Calculated properties

Ge-H oxidation of GeF3-H by HO2⁻(aq), 3 further explicit waters, etchant at 1 mol/L, multistep oxidation by ωB97M-V/C-PCM//B3LYP-D4 (remark: this method missed its lab check; probably too high, as this functional overestimates saddles with a long O-O bond; ωB97M-V's barriers for Ge and SiGe are far above those from measured etch rates) → overall free-energy barrier ΔG‡ (25 °C, largest climb from the reactants or any earlier minimum, even an off-pathway one) 114.6 kJ mol⁻¹, common logarithm of the transition-state theory (TST) rate per bond per second in 1 molar etchant at 25 °C -7.3
Si-O scission by HF with HOAc (aqueous, SiO2 modeled as the cluster Si(OH)3-OSiH3), 3 further explicit waters, etchant at 1 mol/L, its parts already together, an alternative to the lowest path found, associative path by LC-ωPBE-D3(BJ)/SMD//B3LYP-D4 (remark: this method missed its lab check) → activation free energy at 25 °C (largest rise from the reactants or any earlier minimum) 49.0 kJ mol⁻¹
aqueous-phase Si-H cleavage reaction between H3PO4 and the SiH(SiH3)2-H cluster representing silicon, 3 further explicit waters, etchant at 1 mol/L, direct path with no adduct by LC-ωPBE-D3(BJ)/SMD//B3LYP-D4 (remark: this method missed its lab check) → activation free energy at 25 °C (largest rise from the reactants or any earlier minimum) 110.5 kJ mol⁻¹, common logarithm of the transition-state theory (TST) rate per bond per second in 1 molar etchant at 25 °C -6.6
water attack on the SiN_x model cluster Si(OH)3-NH2 in the aqueous phase with rupture of the Si–N bond, 4 further explicit waters, in pure water, associative path by ωB97M-V/C-PCM//B3LYP-D4 (remark: this method missed its lab check; ωB97M-V's Si-N barriers are far below those from measured etch rates) → activation free energy at 25 °C (largest rise from the reactants or any earlier minimum) 57.6 kJ mol⁻¹, log10 of the pseudo-first-order Eyring rate constant per bond in s⁻¹ at 25 °C in pure water 2.7
wet-etch reaction in which liquid water breaks the Ge-Ge bond of germanium modeled as a Ge(GeH3)(OH)2-GeH3 cluster, 3 further explicit waters, in pure water, associative path by PBE0-D3(BJ)/SMD//B3LYP-D4 (remark: this method missed its lab check; ωB97M-V's barriers for Ge and SiGe are far above those from measured etch rates) → activation free energy at 25 °C (largest rise from the reactants or any earlier minimum) 129.7 kJ mol⁻¹, log10 of the pseudo-first-order Eyring rate constant per bond in s⁻¹ at 25 °C in pure water -9.9
acid hydrolysis of the Ga–As bond in the GaAs cluster model Ga(OH)2(H2O)-AsH2 by aqueous H3O⁺, 4 further explicit waters, etchant at 1 mol/L, hydrolysis by ωB97M-V/C-PCM//B3LYP-D4 (remark: this method missed its lab check; the metal has fewer neighbors than in many solids, so may react far more easily than its film; the metal may hold too few waters; ωB97M-V's barriers on metals are below measured ones) → activation free energy at 25 °C (largest rise from the reactants or any earlier minimum) 92.7 kJ mol⁻¹, common logarithm of the transition-state theory (TST) rate per bond per second in 1 molar etchant at 25 °C -3.5
the aqueous cleavage of the Si-N bond of Si(OH)3-NH2 (a cluster model of silicon nitride) by water (helped by F⁻), 3 further explicit waters, etchant at 1 mol/L, associative path by r²SCAN-D4/SMD//B3LYP-D4 (remark: this method missed its lab check; a lower path may exist; ωB97M-V's Si-N barriers are far below those from measured etch rates) → activation free energy at 25 °C (largest rise from the reactants or any earlier minimum) 49.2 kJ mol⁻¹, common logarithm of the transition-state theory (TST) rate per bond per second in 1 molar etchant at 25 °C 4.2
Si–O bond cleavage by H3PO4 in the low-k organosilicate cluster model Si(CH3)(OH)2-OH in aqueous solution, 3 further explicit waters, etchant at 1 mol/L, an alternative to the lowest path found, associative path by r²SCAN-D4/SMD//B3LYP-D4 (remark: this method missed its lab check) → activation free energy at 25 °C (largest rise from the reactants or any earlier minimum) 70.6 kJ mol⁻¹
aqueous cleavage of the In-O bond of In(OH)2(H2O)-OZn(OH)(H2O)2 (a cluster model of an oxide of In, Ga, Zn or Sn, such as IGZO or ITO) by acid hydrolysis with H3O⁺, 3 further explicit waters, etchant at 1 mol/L, hydrolysis by LC-ωPBE-D3(BJ)/SMD//B3LYP-D4 (remark: this method missed its lab check; the metal has fewer neighbors than in many solids, so may react far more easily than its film; the metal may hold too few waters; ωB97M-V's barriers on metals are below measured ones; forms with a further bridge, which can be much lower, were left out) → activation free energy at 25 °C (largest rise from the reactants or any earlier minimum) 49.1 kJ mol⁻¹, common logarithm of the transition-state theory (TST) rate per bond per second in 1 molar etchant at 25 °C 4.2
wet-etch step in which aqueous F⁻ breaks the Si-N bond of the SiCN cluster model Si(CH3)2(NH2)-NHSiH3, 3 further explicit waters, etchant at 1 mol/L, associative path by LC-ωPBE-D3(BJ)/SMD//B3LYP-D4 (remark: this method missed its lab check; ωB97M-V's Si-N barriers are far below those from measured etch rates) → activation free energy at 25 °C (largest rise from the reactants or any earlier minimum) 102.1 kJ mol⁻¹, common logarithm of the transition-state theory (TST) rate per bond per second in 1 molar etchant at 25 °C -5.1
H3O⁺-assisted aqueous reaction of HF with the low-k SiOCH model cluster Si(CH3)(OH)2-OSi(OH)3 that breaks the Si–O bond, 3 further explicit waters, etchant at 1 mol/L, its parts already together, associative path by ωB97M-V/SMD//B3LYP-D4 (remark: this method missed its lab check) → activation free energy at 25 °C (largest rise from the reactants or any earlier minimum) 53.9 kJ mol⁻¹, decadic logarithm of the Eyring–Polanyi rate per bond in s⁻¹ at 25 °C with the pre-formed etchant complex at 1 mol dm⁻³ 3.3
hydrolysis of the Si–Si bond in the SiGe cluster model SiH2(OH)-Si(SiH3)(GeH3)2 in aqueous solution, 3 further explicit waters, in pure water, direct path with no adduct by ωB97M-V/C-PCM//B3LYP-D4 (remark: this method missed its lab check) → activation free energy at 25 °C (largest rise from the reactants or any earlier minimum) 89.1 kJ mol⁻¹, log10 of the pseudo-first-order Eyring rate constant per bond in s⁻¹ at 25 °C in pure water -2.8
aqueous cleavage of the Si-O bond of Si(OH)2-O in the ring Si(OH)2O(SiH2O)2 (a cluster model of strained SiO2) by water, 3 further explicit waters, in pure water, associative path by ωB97M-V/SMD//B3LYP-D4 (remark: this method missed its lab check) → activation free energy at 25 °C (largest rise from the reactants or any earlier minimum) 82.4 kJ mol⁻¹, log10 of the pseudo-first-order Eyring rate constant per bond in s⁻¹ at 25 °C in pure water -1.6
aqueous oxidation of the Si-Si bond of SiH2(OH)-SiH2CH3 (a cluster model of carbon-doped silicon) by HO2⁻, 3 further explicit waters, etchant at 1 mol/L, multistep oxidation by PBE0-D3(BJ)/SMD//B3LYP-D4 (remark: this method missed its lab check) → activation free energy at 25 °C (largest rise from the reactants or any earlier minimum) 38.2 kJ mol⁻¹, common logarithm of the transition-state theory (TST) rate per bond per second in 1 molar etchant at 25 °C 6.1
acid hydrolysis of the Si-O bond in the silicon oxynitride cluster model Si(NH2)(OH)2-OSiH3 by aqueous H3O⁺, 3 further explicit waters, etchant at 1 mol/L, associative path by ωB97M-V/SMD//B3LYP-D4 (remark: this method missed its lab check; probably overstates the barrier, as another protonated group would leave first) → activation free energy at 25 °C (largest rise from the reactants or any earlier minimum) 30.8 kJ mol⁻¹, common logarithm of the transition-state theory (TST) rate per bond per second in 1 molar etchant at 25 °C 7.4, log k2 (Eyring, per bond, k2 in M⁻¹ s⁻¹, 25 °C, infinite dilution) 8.8
Si-Si bond cleavage in Si(SiH3)2(OH)-SiH3 (a cluster model of silicon) by F⁻ in aqueous solution, 4 further explicit waters, etchant at 1 mol/L, associative path by PBE0-D3(BJ)/SMD//B3LYP-D4 (remark: this method missed its lab check) → activation free energy at 25 °C (largest rise from the reactants or any earlier minimum) 73.9 kJ mol⁻¹, common logarithm of the transition-state theory (TST) rate per bond per second in 1 molar etchant at 25 °C -0.2